Computed values

oxygen on a monolayer of Sc on Hf(0001); the mean of r2SCAN and BEEF-vdW (remark: may be unconverged); work function at 1/4 ML relative to the clean surface: -0.20 eV